Simulation summary

A (110) slab of Pd<sub>2</sub>Ni<sub>2</sub>Zn<sub>3</sub> [R-3m] (10.5 Å film) was studied in PBEsol, where its work function Φ equals 4.28 eV. A (100) slab of AuCu<sub>2</sub>NiSn<sub>2</sub> [C2/m] (13.0 Å film) was studied in r²SCAN, where its work function Φ equals 4.57 eV. Within PBEsol, TaCuZn<sub>2</sub> [P4mm] is found to have a θ<sub>D</sub> from elastic constants of 333.4 K. A neutral S vacancy (site 3 of 6) in HfZrPtS6 [P3m1] (36-atom cell, from the pure elements) was studied in PET-OMat-S+D3(BJ) (machine-learned potential), where its formation energy equals 3.71 eV. A 2D form of 2H-vanadium(IV) selenide [P6<sub>3</sub>/mmc] (2 layers) was studied in LDA, where its mean density of states in a window of roughly ±0.2 eV centred on E<sub>F</sub> equals 0.353 states/eV per atom, its degree of spin polarisation around E<sub>F</sub> equals -56.54 % and its maximum atom-resolved spin moment equals 0.979 Bohr magnetons. A neutral scandium antisite on the rhodium site (ScRh) in ScRhZn<sub>4</sub> [F-43m] (24-atom cell, from the pure elements) was studied in optB86b-vdW (remark: doubtful: it includes the strain energy of another functional's geometry), where its formation energy equals 1.79 eV. A (11-20) slab of SnGe<sub>4</sub>S<sub>2</sub>Te<sub>3</sub> [R3m] (4.1 Å film) was studied in HSE06 (remark: doubtful: it includes the strain energy of another functional's geometry), where its surface energy per unit area equals 0.14 J/m^2. Within AM05, a neutral vanadium antisite on the chromium site (14-fold site) in V<sub>2</sub>Cr<sub>3</sub> [I4/mmm] (25-atom cell) is found to have a mean density of states in a window of roughly ±0.4 eV centred on E<sub>F</sub> of 0.870 states/eV per atom. Sn<sub>4</sub>Cd<sub>2</sub>Te<sub>3</sub>S<sub>3</sub> [Amm2] was studied in r²SCAN, where its mass per unit volume equals 5.923 g/cm^3, its mean nearest-neighbour distance equals 2.798 Å, its unit-cell edge length a equals 6.087 Å, its unit cell dimension b equals 6.085 Å, its c equals 17.84 Å and its average bond length from S to its 6 closest atoms equals 2.979 Å. The (100) surface of BaMg2Ga6 [Immm] (6.5 Å film) was studied in r²SCAN, where its mean density of states in a window of roughly ±0.2 eV centred on E<sub>F</sub> equals 0.492 states/eV per atom. A neutral platinum antisite on the aluminum site (PtAl) (4-fold site) in Sr<sub>2</sub>Pt<sub>4</sub>GaAl<sub>3</sub> [P-4m2] (30-atom cell, from the pure elements) was studied in r2SCAN+D3(BJ)-ATM, where its formation energy equals 0.71 eV. The (11-20) surface of CsMnInCl6 [P312] (13.1 Å film) was studied in optB88-vdW, where its maximum atom-resolved spin moment equals 4.612 Bohr magnetons. Within HSE12s, a (100) slab of Ta<sub>2</sub>NbW<sub>5</sub> [I4/mmm] (9.0 Å film) is found to have a calculated E<sub>gap</sub> of 0.00 eV. TaNbMoMn [F-43m] was studied in optPBE-vdW, where its mean density of states in a window of roughly ±0.4 eV centred on E<sub>F</sub> equals 0.717 states/eV per atom. KRbCl4F2 [P4/mmm] was studied in r²SCAN, where its ΔE<sub>mix</sub> vs. P4/mmm RbCl<sub>2</sub>F and P4/mmm KCl<sub>2</sub>F equals 4.913 meV/atom. The (0001) surface of IrCo [R-3m] (8.3 Å film) was studied in LDA (remark: doubtful: it includes the strain energy of another functional's geometry), where its surface energy per unit area equals 2.88 J/m^2.